Computed values

1. FeHf$_{4}$Si (P4/mcc, tetragonal): HSE06 electronic density of states near the Fermi level (within about 0.4 eV) 0.672 states/eV per atom
2. AlNO$_{2}$Zn$_{2}$(100) surface (Cmc2$_{1}$, orthorhombic), 14.2 Å film: WC conduction band minimum below the vacuum level 3.80 eV
3. AsPSr$_{2}$Zn, film, in (100) orientation,, about 14 Å thick (on the ordered crystal's own axes), with N for the outermost P: HSE12+SOC calculated band gap 1.29 eV
4. NiV$_{7}$ (Im$\bar{3}$m, cubic), neutral point defect $\mathrm{Va_{V}}$ (next to 2 Ni and 6 V), 32-atom cell, Ni-rich: PBEsol energy of formation 2.78 eV
5. CsBF$_{4}$ (cesium tetrafluoroborate) (Pnma, orthorhombic), (010) slab, 8.7 Å film: LDA conduction band minimum below the vacuum level 1.66 eV
6. Cl$_{4}$K$_{2}$Ni(001) surface (I4/mmm, tetragonal), 15.0 Å film: HSE06 conduction band minimum below the vacuum level 3.28 eV
7. Rh$_{3}$SnSr$_{2}$ (R$\bar{3}$m, rhombohedral), point defect $\mathrm{Ca_{Sr}}$, 1 in 8: HSE06 electronic density of states near the Fermi level (within about 0.4 eV) 0.399 states/eV per atom
8. BaGaPt (P4/nmm, tetragonal): r2SCAN+SOC electronic density of states near the Fermi level (within about 0.2 eV) 0.600 states/eV per atom
9. AgPt$_{2}$S$_{3}$ (P$\bar{3}$m1, trigonal): r2SCAN volumetric mass density 8.778 g cm⁻³, mean nearest-neighbour (NN) spacing 2.422 Å, a-axis lattice constant 7.096 Å, lattice parameter c 5.156 Å, average bond length from S to its 3 closest atoms 2.364 Å
10. C$_{4}$V$_{3}$Zr(11$\bar{2}$0) surface (R$\bar{3}$m, rhombohedral), 7.5 Å film: r2SCAN+SOC work function φ 3.72 eV
11. Cu2MnSiS4 (I-42m), Al substituting for Si, 1 in 5: r2SCAN a-axis lattice constant 5.349 Å, lattice parameter c 10.32 Å, mean dopant-site bond length (CN = 4) 2.253 Å, relative variation of the volume per atom 0.563 %
12. Ir3Te8 (R-3), I substituting for Te (4-fold site), 1 in 32: PBEsol substitution energy E$_{sub}$ 0.79 eV
13. AuInPtY (F$\bar{4}$3m, cubic): PBEsol electronic density of states near the Fermi level (within about 0.4 eV) 0.458 states/eV per atom
14. VSnS4 (Pmn21), sheet, 1 layer: r2SCAN+rVV10 (remark: doubtful: the gap is so narrow that the bands may be crossed or inverted) calculated band gap 0.07 eV
15. MgPd5Al4 (P4/mmm), (110) surface, 6.4 Å film: rev-vdW-DF2 work function φ 4.59 eV
16. AlCrFeHf (F$\bar{4}$3m, cubic): PBEsol+DMFT largest long-lived d-shell local moment in the paramagnetic state 2.709 μ_B, maximum instantaneous local moment of a d shell 3.090 μ_B